Simulation summary

Formula	Space group	System	Theory	Change in net spin moment caused by a single vacancy [μ_B]
La3TaReO10	Cm	neutral O vacancy defect	r2SCAN	0.00
Fe3Ir8	C2/m	neutral Fe vacancy defect	r2SCAN	-3.11
YHfN2	R-3m	neutral N vacancy defect	r2SCAN	0.00
Rb2HgSe2	Pbam	neutral Se vacancy defect	r2SCAN+rVV10	0.00